Calculations on an O vacancy with added H near the interface of amorphous HfO2 on amorphous In3GaZn2O8 (0.1 Å into the amorphous HfO2 from interface 1) with HSE06 (remark: one site in one model; the defect moves or rebonds away from this site; a lower structure may be missing; the passivant doesn't stay bonded at the defect; includes a wider rearrangement of the stack; not checked against measurements) yield a binding energy (positive if bound) relative to interstitial H 5.6 Å into the amorphous HfO2, Fermi level at the VBM of amorphous In3GaZn2O8 of 0.53 eV and a H binding energy relative to interstitial H 5.6 Å into a-HfO2, positive if bound, E_F at the CBM of a-In3GaZn2O8 of 0.53 eV.